crystal & system & method & remark & result \\
\hline
Si–O bond scission by HF in water for the SiH(OH)2–OSiH3 cluster model of hydrogen silsesquioxane (HSQ) & explicit solvation by 3 further H2O, 1 mol dm⁻³ etchant, by an associative mechanism & DLPNO-CCSD(T)/CBS//B3LYP-D4 plus ωB97M-V/SMD solvation & this method missed its lab check & relative Gibbs energy of the pre-reactive complex (25 °C, separated reactants as zero) 24.0 kJ mol⁻¹; first transition-state free energy with respect to infinitely separated reactants (silicon–fluorine bond formation and hydrogen transfer, 25 °C) 62.4 kJ mol⁻¹; G(first intermediate, adduct) − G(separated reactants) at 25 °C 48.3 kJ mol⁻¹; ΔG(IM2) relative to isolated reactants (adduct, T = 25 °C) 39.1 kJ mol⁻¹; G_rel of the product complex (25 °C, reference: infinitely separated reactants) 12.7 kJ mol⁻¹ \\
aqueous cleavage of the Si-N bond of Si(OH)2-NH in the ring Si(OH)2NH(SiH2NH) (a cluster model of silicon nitride) by HF with H3O⁺ & with 3 extra water molecules treated explicitly, 1 mol L⁻¹ preassembled etchant, via an associative pathway & ωB97M-V/C-PCM//B3LYP-D4 & this method missed its lab check & relative Gibbs energy of the pre-reactive complex (25 °C, separated reactants as zero) -13.0 kJ mol⁻¹; free energy of the adduct intermediate relative to the isolated reactants at 25 °C -68.6 kJ mol⁻¹; G(TS2) − G(separated reactants) for the Si–N bond-breaking step at 25 °C -79.5 kJ mol⁻¹; G_rel of the product complex (25 °C, reference: infinitely separated reactants) -156.8 kJ mol⁻¹ \\
aqueous cleavage of the Si-O bond of Si(OH)2-O in the ring Si(OH)2O(SiH2O)2 (a cluster model of strained SiO2) by water (helped by H3PO4) & explicit solvation by 3 further H2O, 1 mol dm⁻³ etchant, by an associative mechanism & ωB97M-V/C-PCM//B3LYP-D4 & this method missed its lab check & relative Gibbs energy of the pre-reactive complex (25 °C, separated reactants as zero) 37.8 kJ mol⁻¹; ΔG‡(TS1) vs. separated reactants (Si–O formation, 25 °C) 70.2 kJ mol⁻¹; G(first intermediate, adduct) − G(separated reactants) at 25 °C 68.3 kJ mol⁻¹; ΔG(IM2) relative to isolated reactants (adduct, T = 25 °C) 73.6 kJ mol⁻¹; ΔG‡ for Si-O cleavage with H transfer via TS3 measured from the separated reactants at 25 °C 88.5 kJ mol⁻¹; G_rel of the product complex (25 °C, reference: infinitely separated reactants) 15.9 kJ mol⁻¹ \\
Sn-O bond-breaking step in wet etching of a tin-oxo resist by aqueous H3PO4 (cluster model Sn(OH)3-OSn(OH)2CH3) & 3 additional explicit water molecules, 1 M etchant, pathway in which the metal first binds the incoming group & r2SCAN-D4/SMD//B3LYP-D4 & this method missed its lab check; includes the metal's uptake of water; the metal may hold too few waters; forms with a further bridge, which can be much lower, were left out & relative Gibbs energy of the pre-reactive complex (25 °C, separated reactants as zero) -46.7 kJ mol⁻¹; ΔG‡(TS1) vs. separated reactants (Sn–O formation, 25 °C) -42.7 kJ mol⁻¹; Gibbs free energy of the intermediate (bond intact, new non-water ligand on the metal) relative to the separated reactants at 25 °C -98.7 kJ mol⁻¹; G_rel of the product complex (25 °C, reference: infinitely separated reactants) -47.7 kJ mol⁻¹ \\
GeF3-GeH3 + HF reaction in water (Ge-Ge cleavage, Ge cluster model) & explicit solvation by 3 further H2O, 1 mol dm⁻³ etchant, by an associative mechanism & ωB97M-V/C-PCM//B3LYP-D4 & this method missed its lab check & relative Gibbs energy of the pre-reactive complex (25 °C, separated reactants as zero) 29.5 kJ mol⁻¹; free energy of the adduct intermediate relative to the isolated reactants at 25 °C 16.4 kJ mol⁻¹; Gibbs energy of the second transition state relative to the separated reactants (Ge-O forms, Ge-Ge breaks and H transfer, 25 °C) 184.4 kJ/mol; G_rel of the product complex (25 °C, reference: infinitely separated reactants) 24.4 kJ mol⁻¹ \\
Si–N bond cleavage in Si(NHSiH3)3-NH2 (a silicon nitride cluster model) by OH⁻ with N(CH3)4⁺ in aqueous solution & with 3 extra water molecules treated explicitly, 1 mol L⁻¹ preassembled etchant, via an associative pathway & r2SCAN-D4/SMD//B3LYP-D4 & this method missed its lab check & relative Gibbs energy of the pre-reactive complex (25 °C, separated reactants as zero) 17.5 kJ mol⁻¹; ΔG‡(TS1) vs. separated reactants (Si–O formation, 25 °C) 48.7 kJ mol⁻¹; G(first intermediate, adduct) − G(separated reactants) at 25 °C 20.8 kJ mol⁻¹; G(TS2) − G(separated reactants) for H transfer at 25 °C 30.9 kJ mol⁻¹; ΔG(IM2) relative to isolated reactants (adduct, T = 25 °C) 1.5 kJ mol⁻¹; G(TS3, Si-N breaking) − ΣG(isolated reactants) at 25 °C 3.3 kJ mol⁻¹ \\
aqueous Si–O scission in a Si(OH)3-OSi(OH)3 cluster used to model SiO2 (H2O as the attacking species, H2PO4⁻ as the assisting anion) & explicit solvation by 3 further H2O, 1 mol dm⁻³ etchant, by an associative mechanism & r2SCAN-D4/SMD//B3LYP-D4 & this method missed its lab check & relative Gibbs energy of the pre-reactive complex (25 °C, separated reactants as zero) -27.7 kJ mol⁻¹; first transition-state free energy with respect to infinitely separated reactants (silicon–oxygen bond formation and hydrogen transfer, 25 °C) 41.2 kJ mol⁻¹; free energy of the adduct intermediate relative to the isolated reactants at 25 °C 34.8 kJ mol⁻¹; G(TS2) − G(separated reactants) for Si–O bond breaking with H transfer at 25 °C 39.5 kJ mol⁻¹; G_rel of the product complex (25 °C, reference: infinitely separated reactants) -8.5 kJ mol⁻¹ \\
the aqueous cleavage of the Si-O bond of Si(C3H7)(OH)2-OSiH3 (a cluster model of a low-k film or a silane's monolayer) by HF & 3 further explicit waters, etchant at 1 mol/L, associative path & LC-ωPBE-D3(BJ)/SMD//B3LYP-D4 & this method missed its lab check & relative Gibbs energy of the pre-reactive complex (25 °C, separated reactants as zero) 19.5 kJ mol⁻¹; first transition-state free energy with respect to infinitely separated reactants (silicon–fluorine bond formation and hydrogen transfer, 25 °C) 68.7 kJ mol⁻¹; G(first intermediate, adduct) − G(separated reactants) at 25 °C 60.9 kJ mol⁻¹; ΔG(IM2) relative to isolated reactants (adduct, T = 25 °C) 49.7 kJ mol⁻¹; G_rel of the product complex (25 °C, reference: infinitely separated reactants) 15.2 kJ mol⁻¹ \\
aqueous Ga-O scission with OH⁻ as the etching species (Ga(OH)2(H2O)-OGa(OH)2(H2O) cluster for Ga2O3) & hydrolysis reaction, 3 additional explicit waters, etchant concentration 1 mol/L & ωB97M-V/SMD//B3LYP-D4 & this method missed its lab check; includes the metal's uptake of water; the metal may hold too few waters; forms with a further bridge, which can be much lower, were left out & relative Gibbs energy of the pre-reactive complex (25 °C, separated reactants as zero) -55.8 kJ mol⁻¹; relative Gibbs free energy of the Ga–O cleavage TS at 25 °C (separated reactants = 0) -27.7 kJ mol⁻¹; G_rel of the product complex (25 °C, reference: infinitely separated reactants) -40.8 kJ mol⁻¹ \\
the aqueous cleavage of the Si-O bond of Si(CH3)(OH)2-OSiH3 (a cluster model of a low-k organosilicate) by water (helped by H2PO4⁻) & 3 further explicit waters, etchant at 1 mol/L, associative path & ωB97M-V/C-PCM//B3LYP-D4 & this method missed its lab check & relative Gibbs energy of the pre-reactive complex (25 °C, separated reactants as zero) 9.5 kJ mol⁻¹; free energy of the adduct intermediate relative to the isolated reactants at 25 °C 76.9 kJ mol⁻¹; G_rel of the product complex (25 °C, reference: infinitely separated reactants) 21.1 kJ mol⁻¹ \\
the aqueous cleavage of the Sn-O bond of Sn(OH)3-OSn(OH)2CH3 (a cluster model of a tin-oxo resist) by F⁻ & 3 further explicit waters, etchant at 1 mol/L, a path on which the metal first binds the new group & LC-ωPBE-D3(BJ)/SMD//B3LYP-D4 & this method missed its lab check; includes the metal's uptake of water; the metal may hold too few waters; forms with a further bridge, which can be much lower, were left out & relative Gibbs energy of the pre-reactive complex (25 °C, separated reactants as zero) -13.8 kJ mol⁻¹; first transition-state free energy with respect to infinitely separated reactants (tin–fluorine bond formation and hydrogen transfer, 25 °C) -0.3 kJ mol⁻¹; Gibbs free energy of the intermediate (bond intact, new non-water ligand on the metal) relative to the separated reactants at 25 °C -59.2 kJ mol⁻¹; G(TS2) − G(separated reactants) for the Sn–O bond-breaking step at 25 °C -9.7 kJ mol⁻¹; G_rel of the product complex (25 °C, reference: infinitely separated reactants) -25.4 kJ mol⁻¹ \\
aqueous cleavage of the Si-O bond of Si(C3H7)(OH)2-OSiH3 (a cluster model of a low-k film or a silane's monolayer) by OH⁻ & explicit solvation by 3 further H2O, 1 mol dm⁻³ etchant, by an associative mechanism & PBE0-D3(BJ)/SMD//B3LYP-D4 & this method missed its lab check & relative Gibbs energy of the pre-reactive complex (25 °C, separated reactants as zero) -11.6 kJ mol⁻¹; ΔG‡(TS1) vs. separated reactants (Si–O formation, 25 °C) 55.3 kJ mol⁻¹; free energy of the adduct intermediate relative to the isolated reactants at 25 °C 40.2 kJ mol⁻¹; G(TS2) − G(separated reactants) for the Si–O bond-breaking step at 25 °C 45.6 kJ mol⁻¹; G_rel of the product complex (25 °C, reference: infinitely separated reactants) -11.7 kJ mol⁻¹ \\
breaking of the Si–O bond by aqueous HF in a Si(NH2)3-OSiH3 cluster representing silicon oxynitride & explicit solvation by 3 further H2O, 1 mol dm⁻³ etchant, by an associative mechanism & ωB97M-V/C-PCM//B3LYP-D4 & this method missed its lab check & relative Gibbs energy of the pre-reactive complex (25 °C, separated reactants as zero) 14.3 kJ mol⁻¹; first transition-state free energy with respect to infinitely separated reactants (silicon–oxygen bond formation and hydrogen transfer, 25 °C) 37.0 kJ mol⁻¹; G(first intermediate, adduct) − G(separated reactants) at 25 °C -8.1 kJ mol⁻¹; ΔG(TS2, 2 H transfers) vs. separated reactants at 25 °C 3.9 kJ mol⁻¹; ΔG(IM2) relative to isolated reactants (adduct, T = 25 °C) -49.8 kJ mol⁻¹; Gibbs energy ΔG of transition state 3 (silicon–fluorine bond formation) at 25 °C with respect to the reactants at infinite separation -5.9 kJ mol⁻¹ \\
acid hydrolysis of the Si–N bond in SiH2(NH2)-NHSiH3 (a cluster model of H-rich nitride or polysilazane) by H3O⁺ in aqueous solution & explicit solvation by 3 further H2O, 1 mol dm⁻³ etchant, by an associative mechanism & LC-ωPBE-D3(BJ)/SMD//B3LYP-D4 & this method missed its lab check & relative Gibbs energy of the pre-reactive complex (25 °C, separated reactants as zero) -7.9 kJ mol⁻¹; G(first intermediate, adduct) − G(separated reactants) at 25 °C -21.7 kJ mol⁻¹; ΔG(IM2) relative to isolated reactants (adduct, T = 25 °C) -9.5 kJ mol⁻¹; relative Gibbs energy of the third transition state (hydrogen transfer, 25 °C, separated reactants = 0) -3.8 kJ mol⁻¹; Gibbs free energy change for forming the third intermediate (adduct) from the isolated reactants at 25 °C -49.4 kJ mol⁻¹; G_rel of the product complex (25 °C, reference: infinitely separated reactants) -60.0 kJ mol⁻¹ \\
the aqueous oxidation of the Si-H bond of SiH2F-H by HO2⁻ & 3 further explicit waters, etchant at 1 mol/L, multistep oxidation & ωB97M-V/C-PCM//B3LYP-D4 & this method missed its lab check & relative Gibbs energy of the pre-reactive complex (25 °C, separated reactants as zero) 33.9 kJ mol⁻¹; free energy of the adduct intermediate relative to the isolated reactants at 25 °C -44.0 kJ mol⁻¹; G_rel of the product complex (25 °C, reference: infinitely separated reactants) -465.7 kJ mol⁻¹ \\
the aqueous cleavage of the Si-F bond of SiH2(SiH3)-F (a cluster model of silicon after a halogen's etch) by OH⁻ & 3 further explicit waters, etchant at 1 mol/L, associative path & ωB97M-V/C-PCM//B3LYP-D4 & this method missed its lab check & relative Gibbs energy of the pre-reactive complex (25 °C, separated reactants as zero) 40.7 kJ mol⁻¹; free energy of the adduct intermediate relative to the isolated reactants at 25 °C -25.4 kJ mol⁻¹; G(TS2) − G(separated reactants) for the Si–F bond-breaking step at 25 °C -13.6 kJ mol⁻¹; G_rel of the product complex (25 °C, reference: infinitely separated reactants) -30.6 kJ mol⁻¹ \\